Calculated properties

Sc$_{2}$B (R$\bar{3}$m), in the Y$_{2}$B lattice; HSE06; D(E) averaged from about 0.2 eV below to about 0.2 eV above E$_{F}$ 0.768 states/eV per atom; mean Fermi velocity ⟨v$_{F}$⟩ 2.702 10⁵ m/s
PtZnSb (F$\bar{4}$3m); HSE06; D(E) averaged from about 0.2 eV below to about 0.2 eV above E$_{F}$ 0.294 states/eV per atom; mean Fermi velocity ⟨v$_{F}$⟩ 10.73 10⁵ m/s
V$_{2}$CuO$_{4}$ (Fd$\bar{3}$m); r²SCAN (remark: not the ground state); lowest zone-centre optic mode frequency (negative when imaginary) 115.9 cm-1
Cu$_{2}$Nb (I4/mmm); BEEF-vdW; D(E) averaged from about 0.2 eV below to about 0.2 eV above E$_{F}$ 0.737 states/eV per atom; mean Fermi velocity ⟨v$_{F}$⟩ 5.464 10⁵ m/s; orientationally averaged unscreened plasma frequency 6.775 eV; ħω_p,ab 7.329 eV; Drude plasma energy ħω_p along the c axis 5.502 eV; direction-averaged resistivity scaling figure of merit (ρ$_{0λ}$) 6.392 10⁻¹⁶ Ω m²
Y2GeMoO8 (I-4); HSE06; calculated band-gap energy 4.03 eV
Ga4PAs2Sb (P-4m2); GFN1-xTB (tight binding); atomic volume 24.8 Å³/atom
CaBa$_{3}$Te$_{4}$ (Cmmm); PBEsol; atomic volume 39.2 Å³/atom
MoNb3C2N2 (P4/mmm); r2SCAN+SOC; D(E) averaged from about 0.2 eV below to about 0.2 eV above E$_{F}$ 0.427 states/eV per atom
In$_{2}$Ti$_{6}$O (P4/mmm); MS-B86bl; D(E) averaged from about 0.2 eV below to about 0.2 eV above E$_{F}$ 1.142 states/eV per atom
CaTe (P6$_{3}$/mmc), uniaxial [1$\bar{1}$00] strain of +1.5%, laterally clamped; PBEsol; ΔE vs. the undeformed cell 1.350 meV/atom; axial stress under uniaxial loading (tensile positive) 0.962 GPa
AgAu$_{2}$Cu$_{2}$ (C2/c), -0.75% biaxial strain parallel to (001); HSE03; D(E) averaged from about 0.2 eV below to about 0.2 eV above E$_{F}$ 0.225 states/eV per atom; ΔE vs. the undeformed cell 0.970 meV/atom; average in-plane normal stress (+ tensile, − compressive) -1.502 GPa
Zr$_{5}$NbC$_{6}$ (P$\bar{3}$m1), in the NbTi$_{5}$C$_{6}$ lattice; PET-OMAD-S (machine-learned potential); lowest zone-centre optic mode frequency (negative when imaginary) 138.9 cm-1
kotulskite (PdTe) (P63/mmc), -0.75% uniaxial strain along [0001]; HSE06 (remark: doubtful); mean Fermi velocity ⟨v$_{F}$⟩ 6.875 10⁵ m/s
CuNa$_{2}$KO$_{2}$ (I4/mmm); PBEsol; calculated band-gap energy 1.59 eV
GaZnAu$_{2}$La (I$\bar{4}$m2), in the SrAu$_{2}$ZnGa lattice; r²SCAN; nearest-neighbor distance averaged over all atoms 2.768 Å; avg. NN distance at the La site (16 neighbors) 3.477 Å
L12 Ir$_{3}$Ti (Pm$\bar{3}$m), -2% biaxial strain parallel to (111); PBEsol; D(E) averaged from about 0.2 eV below to about 0.2 eV above E$_{F}$ 0.635 states/eV per atom; mean Fermi velocity ⟨v$_{F}$⟩ 5.126 10⁵ m/s; ΔE vs. the undeformed cell 28.43 meV/atom; average in-plane normal stress (+ tensile, − compressive) -17.00 GPa
AlGa$_{4}$As$_{5}$ (I$\bar{4}$); LDA; CBM effective mass 0.05 mₑ
NaAg3ZrSe4 (P-43m); r2SCAN+rVV10; harmonic mean of the directional hole effective masses 0.639 mₑ
wurtzite BAs, 12 GPa; PBEsol; lowest zone-centre optic mode frequency (negative when imaginary) 126.1 cm-1; average ε$_{∞}$ 9.496; average lattice thermal conductivity at 300 K 987.0 W/mK; basal-plane (⊥ c) lattice thermal conductivity at T = 300 K 1045 W/mK; c-axis lattice thermal conductivity at 300 K 871.0 W/mK; directionally averaged lattice thermal conductivity at 300 K without isotope scattering 1107 W/mK [expt.: BAs (F-43m) at ambient pressure: thermal conductivity = 1000 W/(m K); BAs (zincblende, F-43m) at ambient pressure: thermal conductivity = 11.4 W/(cm K), thermal conductivity = 1300 W/(m K) (single crystal, 298 K)]
Zn$_{4}$Se$_{3}$Te (R3m); LDA; compression modulus 66 GPa
AuFe$_{4}$Hf (F$\bar{4}$3m); MACE-MPA-0 (machine-learned potential); lowest zone-centre optic mode frequency (negative when imaginary) 93.05 cm-1
Al (Fm$\bar{3}$m), uniaxial [111] strain of -3.6%, laterally clamped; PBEsol+D3 (remark: doubtful: the k-mesh, or the interpolation on it, may be too coarse); ΔE vs. the undeformed cell 11.78 meV/atom; axial stress under uniaxial loading (tensile positive) -7.066 GPa
Al$_{3}$RuTa$_{2}$ (R$\bar{3}$m); N12; formation energy -0.44 eV per atom
Ti$_{3}$Sb (Pm$\bar{3}$m); LDA; formation energy -0.38 eV per atom
SnMg$_{3}$S$_{4}$ (P4/mmm), under +1.8% shear between [100] and [001]; HSE06; ΔE vs. the undeformed cell 0.746 meV/atom; shear stress component 0.676 GPa
YNiB2 (Amm2), +2.25% uniaxial strain along [100], other dimensions held; HSEsol (remark: without LO-TO splitting); maximum zone-center phonon frequency (no LO-TO splitting) 1027 cm-1
BiZnI (Cmcm), -1.6% uniaxial strain parallel to [001]; r2SCAN+D3(BJ); cell length a 4.777 Å; lattice constant b 21.19 Å; c lattice constant 4.225 Å; calculated density 6.232 g/cc; nearest-neighbor distance averaged over all atoms 2.677 Å; smallest first-neighbour distance of zinc 2.668 Å
CdZnSr$_{2}$O$_{2}$S$_{2}$ (Cm); BEEF-vdW; atomic volume 21.8 Å³/atom
Sr2MgZnN (P4/mmm); r²SCAN; atomic volume 24.0 Å³/atom
Mg3PI3 (Pm); PBEsol+D3(BJ); average ε$_{∞}$ 4.424; mean long-wavelength refractive index 2.103
AlScSi$_{2}$O$_{7}$ (C2); r2SCAN+rVV10; calculated band-gap energy 5.19 eV
Nb$_{2}$InLuO$_{8}$ (Cm); r²SCAN; lowest zone-centre optic mode frequency (negative when imaginary) 62.42 cm-1